transition state for gas-phase ligand exchange between SiH2I2 and Ga(CH3)3 to give SiHI2CH3 and GaH(CH3)2, on the singlet surface
functional: ωB97X-D3(BJ)
length of the developing gallium–hydrogen bond: 1.75 angstrom
Mayer bond order (MBO) of the Ga–H bond being formed: 0.32